- am-HfO₂ with a surface F concentration of 6.7 at./nm², O atom (bonded to H and C, and to Hf of the surface; donating an H bond to F) of intact adsorbed MeOH, coverage 0.84 per nm²: r²SCAN ΔSCF on r²SCAN+rVV10 geometries (remark: not checked against measurements; one small patch, and a learned potential made the glass; the surface is metastable, as it has a lower form; a bond of the surface opens) O 1s BE shift from O bonded to H and C in methanol vapor 0.44 eV, initial-state part of the O 1s shift (relative to O bonded to H and C in gaseous MeOH) 2.24 eV, final-state (screening) part of the O 1s shift (relative to O bonded to H and C in gaseous MeOH) -1.80 eV
- a-HfO₂ on monolayer WSe₂, O atom (bonded to 3 Hf at 2.03 to 2.18 Å; 2.7 Å from the defect's centre; 6.3 Å into the amorphous HfO2 from the other interface) at interstitial H (charge -1; 6.6 Å into the amorphous HfO2 from the interface) in a stack: PBEsol ΔSCF on HSE06+D3(BJ) geometries (remark: atoms' shifts narrowly missed their lab check; one small model of the interface; includes a wider rearrangement of the stack) O 1s core-level shift relative to the same atom in the defect-free structure -0.09 eV, initial-state O 1s binding energy shift relative to the same atom in the defect-free structure -0.07 eV, O 1s ΔBE, final-state part (with defect minus without, same atom) -0.02 eV
- hafnium silicate (I4₁/amd), defect pair of a substitutional fluorine impurity at the oxygen site and the silicon vacancy (F_O–V_Si), charge -3, atom: O with 2 Hf at 1.92 to 1.97 Å, 1.8 Å from the defect: r²SCAN ΔSCF (remark: such values missed their lab check) change in oxygen 1s binding energy from its perfect-crystal value -3.17 eV, O 1s initial-state CLS vs. defect-free bulk -2.59 eV, final-state term of the O 1s CLS (referenced to the defect-free bulk) -0.58 eV
- amorphous gallium-zinc oxide (5:1 Ga:Zn), O atom (neighbours Ga at 1.83 Å (which has 4 O), Ga at 1.87 Å (5 O), Ga at 1.88 Å (4 O)), defect-free, quenched sample 4: LAK ΔSCF on r²SCAN geometries (remark: not checked against measurements; a learned potential made the glass) O 1s XPS binding energy shift vs. the mean over O atoms in the defect-free film 0.44 eV
- surface-hydroxylated (0001) α-Al₂O₃ (areal density of bridging OH = 15.3 nm⁻²), O atom (in CH3AlClO3; bonded to O and Al; accepting an H bond from O) of the adsorbed product of the step O-AlMeCl* + O3 → O-AlCl(OOOMe)* (earlier: AlMe2Cl monomer binds at O-H and loses Me as CH4), coverage 0.73 per nm²: HSE06 ΔSCF on r²SCAN+rVV10 geometries (remark: not checked against measurements; the product may have lower forms; less sure, as electrons probably drifted into a level that the hole pulls down) O 1s core-level shift (CLS) from O bonded to O in the free O₃ molecule -5.59 eV
- amorphous HfO2 on amorphous InGaZn4O7, O atom (bonded to 1 H at 0.98 Å, 1 Ga at 1.99 Å and 1 In at 2.18 Å; bonded to the added H; 5.4 Å into the amorphous InGaZn4O7 from the interface) at Si on Zn's site with added H (charge +3; 3.7 Å into the amorphous InGaZn4O7 from the interface) in a stack: HSE06 ΔSCF (remark: atoms' shifts narrowly missed their lab check; one small model of the interface; includes a wider rearrangement of the stack) ΔBE(O 1s) vs. the interior mean of defect-free amorphous InGaZn₄O₇ 2.16 eV
- amorphous indium-zinc oxide (1:2 In:Zn), O atom (neighbours Zn at 1.96 Å (which has 4 O), In at 2.15 Å (5 O), In at 2.15 Å (4 O), Zn at 2.21 Å (5 O); 2.2 Å from the defect) at an O vacancy (charge +2; the missing O was bonded to 1 In and 3 Zn; nearest metals Zn at 2.0 Å, Zn at 2.1 Å, Zn at 2.5 Å, In at 2.8 Å and In at 2.9 Å): LAK ΔSCF on r²SCAN geometries (remark: not checked against measurements; a learned potential made the glass; includes a lasting rearrangement of the glass; without the cell's charged background, about 0.2 eV higher per unit of positive charge) O 1s XPS binding energy shift vs. the mean over O atoms in the defect-free film 0.43 eV
- Ru(0001) slab with an ordered (2×2) overlayer of O adatoms in threefold hcp positions (¼ monolayer), O atom (bonded to C and Si, and to Ru of the surface; one of 2 alike) of intact adsorbed Si(nPr)(OMe)3, coverage 0.57 per nm²: RPBE ΔSCF on r²SCAN+rVV10 geometries (remark: not checked against measurements) core-level O 1s binding-energy shift (relative to O bonded to C and Si in gaseous Si(nPr)(OMe)3, after adding the adsorbate-free surface's work function) -0.18 eV
- amorphous InGaZnO₄ capped with amorphous SiO₂, O atom (bonded to 2 In at 2.07 to 2.11 Å and 1 W at 2.22 Å; bonded to the added W; 6.0 Å into the amorphous InGaZnO4 from the other interface) at W on Ga's site with added H (charge +4; 6.8 Å into the amorphous InGaZnO4 from the interface) in a stack: PBEsol ΔSCF on HSE06 geometries (remark: atoms' shifts narrowly missed their lab check; one small model of the interface; includes a wider rearrangement of the stack; an unsure alignment) ΔBE(O 1s) vs. the interior mean of defect-free amorphous InGaZnO₄ 0.58 eV, initial-state O 1s CLS vs. the mean line of the defect-free a-InGaZnO₄ interior 0.64 eV, O 1s final-state shift, referenced to the mean peak position in the interior of the pristine amorphous InGaZnO₄ -0.06 eV
- bare Cu2O(111), O atom (in CH3O3S; bonded to S; one of 2 alike) of reacted MeSO3H (split into CH3O3S (on Cu) and H (on O)), coverage 0.81 per nm²: PBEsol ΔSCF on r²SCAN+rVV10 geometries (remark: not checked against measurements; another termination may be more stable; the surface is metastable, as it has a lower form; includes a rearrangement of the slab; other products may be lower) ΔBE(O 1s) relative to gas-phase MeSO3H (O bonded to S) -1.82 eV
- amorphous Ga₂O₃, O atom (of a hydroxyl; neighbours Ga at 1.92 Å (which has 3 O), Ga at 1.96 Å (5 O); H at 0.978 Å; 0.98 Å from the defect) at interstitial H (charge -1; as a hydroxyl; nearest metals Ga at 2.5 Å, Ga at 2.5 Å, Ga at 2.8 Å, Ga at 2.9 Å and Ga at 3.1 Å): LAK ΔSCF on r²SCAN geometries (remark: a learned potential made the glass; metals trap two of the electrons; without the cell's charged background, about 0.2 eV higher per unit of positive charge) O 1s XPS binding energy shift vs. the mean over O atoms in the defect-free film 0.41 eV
- amorphous indium-gallium oxide (2:1 In:Ga), O atom (neighbours In at 2.11 Å (which has 5 O), In at 2.12 Å (6 O), In at 2.29 Å (5 O), In at 2.57 Å (6 O); 2.57 Å from the defect) at an O vacancy (charge 0; the missing O was bonded to 3 In; nearest metals In at 1.6 Å, In at 1.9 Å, In at 2.3 Å, In at 3.3 Å and In at 3.5 Å): HSE06 ΔSCF on r²SCAN geometries (remark: not checked against measurements; a learned potential made the glass) O 1s XPS binding energy shift vs. the mean over O atoms in the defect-free film 0.00 eV
- a-InGaZnO₄ at a low density of 5.24 g/cm³, O atom (neighbours Ga at 1.94 Å (which has 3 O), Zn at 1.95 Å (4 O), In at 2.04 Å (5 O); 2.61 Å from the defect) at an O vacancy with one H 2.1 Å away (charge -1; as H on metal; the missing O was bonded to 2 Ga and 1 Zn; the metals nearest to the vacant site are Ga at 1.4 Å, Ga at 1.4 Å, Zn at 1.9 Å, Ga at 3.8 Å and In at 3.8 Å): r²SCAN ΔSCF (remark: not checked against measurements; a learned potential made the glass; metals trap two of the electrons, and in HSE06 such forms are almost never as stable as charge +1; without the cell's charged background, about 0.2 eV higher per unit of positive charge) O 1s XPS binding energy shift vs. the mean over O atoms in the defect-free film -0.46 eV
- HfO₂/SiO₂ gate stack on Si₀.₇₅Ge₀.₂₅(001) biaxially strained to Si, O atom (bonded to 2 Si at 1.61 to 1.64 Å with an angle of 141°; 4.1 Å from the defect's centre; 0.8 Å into the amorphous SiO2 from the Si0.75Ge0.25/SiO2 interface at the channel's lower face) at a Si dangling bond (backed by two Ge and one Si) with added Cl (charge 0; 0.1 Å into the Si0.75Ge0.25 from the Si0.75Ge0.25/SiO2 interface at the channel's lower face) in a stack: PBEsol ΔSCF on HSE06 geometries (remark: atoms' shifts narrowly missed their lab check; one small model of the interface; the alloy is an ordered stand-in) O 1s core-level shift relative to the same atom in the defect-free structure 0.08 eV, initial-state O 1s binding energy shift relative to the same atom in the defect-free structure 0.10 eV, O 1s ΔBE, final-state part (with defect minus without, same atom) -0.02 eV
- amorphous Al2O3 on amorphous InGaZnO4, O atom (bonded to 1 Ga at 1.84 Å, 1 Zn at 1.98 Å and 1 In at 2.04 Å; 2.6 Å from the defect's centre; 6.4 Å into the amorphous InGaZnO4 from the other interface) at an O vacancy with added F (charge +1; 6.3 Å into the amorphous InGaZnO4 from the interface) in a stack: r²SCAN ΔSCF on HSE06 geometries (remark: atoms' shifts narrowly missed their lab check; one small model of the interface) O 1s core-level shift relative to the same atom in the defect-free structure 0.72 eV
- amorphous In-Zn oxide (In:Zn = 1:3), O atom (of those within 4 Å) whose 1s level changes most at an O vacancy holding one H (charge -1; with two electrons trapped on metals): HSE06 ΔSCF on r²SCAN geometries (remark: not checked against measurements; a learned potential made the glass; without the cell's charged background, about 0.2 eV higher per unit of positive charge; most sites may ionize in a larger cell; some sites aren't minima in HSE06; some sites include a lasting rearrangement of the glass; most sites are probably less stable than at charge +1) ΔE_B(O 1s) relative to the O average in the defect-free film (mean of the 3 sites coordinated to 3 Zn) -0.80 eV, ΔE_B(O 1s) relative to the O average in the defect-free film (mean of the 5 sites coordinated to 4 Zn) -0.27 eV